Simulation summary

Task: estimate the HSE06 result for the C(O)-Ta(Hf) associate in monoclinic hafnium oxide (charge 0, spin 1/2, on the O site with 4 Hf at a mean 2.20 Å, about C1 symmetry, nucleus: Hf with 6 O at 2.03 to 2.29 Å and 1 C at 2.25 Å, 2.25 Å from the atom with the most spin) (remark: hardly checked against measurements for such a metal; this charge is never the stable one; the isotropic part lacks core polarization).
Answer: smallest-magnitude principal value of the ¹⁷⁷Hf hyperfine tensor 27.3 MHz, ¹⁷⁷Hf HFC principal value Aii (second largest in magnitude) 29.3 MHz and principal component of A(¹⁷⁷Hf) with the largest absolute value 43.0 MHz